Formula & Symmetry & Functional & Static dielectric constant ε$_0$ \\
\hline
Li2NaInCl6 & R3 & r2SCAN & 8.7 \\
CaO$_4$Rb$_2$Th & No. 10 & r2SCAN & 13.2 \\